First-principles data

At the r²SCAN molecular dynamics level, one impact of a neutral 5 eV H atom on clean amorphous InGaZnO4 surface (along the surface normal, aiming point 0.1 Å from the uppermost In atom, trajectory missing O at the top by 1.69 Å and In 1.2 Å below the top by 0.10 Å, 0 K slab, depth d > 0 below the host's highest atom, d < 0 above it) (remark: one trajectory, not a mean; a learned potential made the glass) shows a projectile depth position (t = 0.3 fs) of -2.31 Å, a projectile depth position (t = 2.3 fs) of -1.68 Å, a projectile depth position (t = 4.3 fs) of -1.05 Å, a projectile depth position (t = 6.4 fs) of -0.42 Å, a projectile depth position (t = 8.6 fs) of 0.01 Å and a projectile depth position (t = 10.2 fs) of -0.21 Å.
According to DFT-r2SCAN, an O atom (bonded to 1 In, 1 Ga and 1 Zn; 3.20 Å from the defect) at interstitial H (charge +1; as a hydroxyl; nearest metals Ga at 2.3 Å, Zn at 2.5 Å, Ga at 2.7 Å, In at 2.7 Å and Ga at 3.0 Å) in amorphous In-Ga-Zn-O (In:Ga:Zn = 3:2:1) (remark: not checked against measurements; a learned potential made the glass; without the cell's charged background, about 0.2 eV higher per unit of positive charge; with the core hole its sign may differ) has an initial-state O 1s binding energy relative to the average for oxygen in the defect-free film of 0.34 eV and a change in the atom's initial-state O 1s binding energy on introducing the defect of -0.05 eV.
According to DD-r²SCAN, Be at the Ga position paired with Ca at the Ga position in wurtzite GaN (space group #186) (net spin moment: 0 μB for charge 0, 1 μB for charge -1) (remark: one vibration describes it poorly; such values missed their lab check) has an effective harmonic phonon energy of the q = 0 potential energy curve in the 0/-1 configuration coordinate diagram of 53 meV and an effective harmonic phonon energy of the q = -1 potential energy curve in the 0/-1 configuration coordinate diagram of 57 meV.
At the r²SCAN on HSE06 geometries level, substitutional Li in cubic diamond (C) (charge -2, spin 1/2, about C3v symmetry, nucleus: C with 4 C at 1.53 to 1.55 Å, 5.19 Å from the atom with the most spin, mean of 3 alike) (remark: in a test radical the isotropic part was over 25% off the all-electron value) shows a ¹³C isotropic hyperfine parameter a_iso of 7.99 MHz and a b(¹³C) (where A∥ = a + 2b) of 1.18 MHz.
According to RPBE on r²SCAN geometries, Bi at the Ti position in hexagonal Ti2AlC (titanium aluminum carbide) (space group #194) (remark: not checked against measurements) has a dissolution energy of Bi with elemental bulk Bi and Ti as reference states of 4.76 eV.
At the PBEsol ΔSCF on r²SCAN+rVV10 geometries level, a C atom (in C6H6N; bonded to H and 2 C; one of 5 alike) of reacted aniline (split into C7H9N (with CH3 from the slab, with no bond to the surface) and H (on O)) on α-cristobalite SiO2(101) with 4.9 OCH3 per nm² (coverage 0.61 per nm²) (remark: its lab check passed, but had no case like this; other products may be lower) shows a binding energy E_b of the carbon 1s level with respect to the vacuum level of the surface without adsorbates (calibrated to one measured line) of 289.14 eV.
At the TASK level, a regular Zn atom (as a self-trapping site) near the interface of amorphous HfO2 on amorphous InGaZn4O7 (4.4 Å from interface 2 in a-InGaZn4O7, coordinated by 4 O) (remark: one site in one model; shallow levels aren't counted) shows a stable charge state across the a-InGaZn4O7 band gap of 0.00 e.
At the r²SCAN+rVV10 level, a neutral Si atom on P's site in clean InP (110) (lateral cell area of 1.47 nm²) shows a top-layer Si Bader charge of -0.35 e, a Bader charge of Si in the first subsurface layer of -0.40 e, a net Bader charge on the Si atom in the third atomic layer of -0.43 e, a Bader charge of the Si atom in the fourth atomic layer of -0.41 e and a Bader charge of the Si atom in the sixth atomic layer of -0.42 e.
At the DFT (LDA) level, RP Sr4Hf3O10 (epitaxial (001) film at 0% misfit strain, P21/c symmetry, axes referred to the undistorted Ruddlesden-Popper cell, a ≤ b) (remark: not checked against measurements; the Ruddlesden-Popper cell can't hold tilts that may lower it) shows a lattice parameter a of 4.044 Å, a lattice parameter b of 4.044 Å, a cell parameter along the c axis of 28.646 Å, a cell volume divided by the number of formula units of 234.20 Å³, a mean angle subtended at a shared anion by adjacent octahedral cations of 156.9 degrees and a maximum deviation of the cell angles from 90° of 0.3 degrees.
At the PW6B95-D3(BJ)//ωB97X-D3(BJ) level, the gas-phase ligand exchange SiH2F2 + AlH3 → SiH3F + AlH2F (remark: not checked against measurements) shows a reaction enthalpy ΔH_r (298 K) of -38.0 kJ/mol.
At the transition-state theory on r²SCAN+rVV10 with PBEsol's prefactor level, a single Co adatom at a close-packed step of V(110) (remark: this method missed its lab check on barriers; the adatom is metastable, as it's lower once it enters or rearranges the surface; the program warned about an electronic state; functionals disagree on its spin; the prefactor is assumed, and may be tenfold off) shows a step-edge exchange rate per path for adatom descent at 25 °C of 3.1e+06 s⁻¹, a step-edge exchange rate per path for adatom descent at 100 °C of 4.7e+07 s⁻¹, a step-edge exchange rate per path for adatom descent at 250 °C of 1e+09 s⁻¹ and a step-edge exchange rate per path for adatom descent at 400 °C of 5.8e+09 s⁻¹.
According to DFT-r2SCAN, an O atom (bonded to 2 Ga and 2 Zn; 2.66 Å from the defect) at an O vacancy with one H 4.0 Å away (charge -1; as H on metal; the missing O was bonded to 2 Ga and 2 Zn; the metals nearest to the vacant site are Ga at 1.3 Å, Zn at 1.8 Å, Zn at 2.1 Å, Zn at 3.2 Å and Zn at 3.4 Å) in amorphous Ga-Zn oxide (Ga:Zn = 1:1) (remark: such values missed their lab check; a learned potential made the glass; metals trap two of the electrons) has a C_Q (e²qQ/h) of ¹⁷O of 2.74 MHz and a quadrupolar asymmetry parameter η_Q of 0.68.
According to rev-vdW-DF2, gaseous Hf(C5H15N2Si)3Cl (C5H15N2Si has SMILES CN(C)[N-][Si](C)(C)C) (from the crystal with space group P21/c, 4 formula units per primitive cell, hypothetical packing copied from the Zr analogue) has a total dipole moment of 6.93 D, an average Hf–Cl bond length of 2.439 Å and an average Hf–N bond length of 2.194 Å.
At the LDA on r²SCAN+rVV10 geometries level, a free-standing (-111) film of 6 cation layers cut from monoclinic (P21/c) Hf0.5Zr0.5O2 (Hf and Zr in alternate planes, 2×1 cell, bare, doped with 1 Si for Hf per 88 Å² cell, dopants in the outermost cation layer) (remark: not checked against measurements) shows a dissolution energy of SiO2 (α-cristobalite) with formation of monoclinic HfO2 of 0.764 eV per Si and a vacuum-level step change ΔΔE_vac (doped minus undoped, dopant side minus opposite side) of 0.40 eV.
According to r²SCAN+rVV10, the etch step (*Si)2(*SiCl)SnCl → the surface without it + SnCl2(g) (SnCl2 leaving, with its neighbour's Cl; Sn in place of the reacting Si atom) on Si(100)-(2×1), with one Cl on each dimer atom (1.18 nm² cell) (remark: this method missed its lab check on barriers; a structure isn't fully relaxed; for the first to leave a perfect terrace; the saddle may be that of another motion) has a kinetic barrier of 3.99 eV and a reverse activation energy from an intermediate of 0.37 eV.
At the DFT-HSE06 level, an N vacancy near the interface of Si3N4 on the polar faces of GaN (0.8 Å into the GaN from interface 2 (N-face (000-1) GaN against Si3N4), site bonded to 3 Ga + 1 Si) (remark: one site in one model; one charge is only metastable; not converged with the cell's size; this method missed its lab check) shows a defect transition level (-2/-3) above E_V of GaN of 3.33 eV, an energy from the -2/-3 defect transition level up to the GaN CBM of -0.12 eV, a defect level (-2/-3) above E_V of a-Si3N4 of 3.05 eV and an energy from the -2/-3 transition level up to the amorphous Si3N4 CBM of 1.39 eV.